Calculated properties

1. trigonal Hf3GeSn2 in P3m1, No. 156: MACE-MPA-0 (machine-learned potential) volume 28.0 Å³ per atom
2. rhombohedral ordered Cd0.6Hg0.4Se0.2Te0.8 in R3m, No. 160: Stillinger-Weber (force field) volume 32.6 Å³ per atom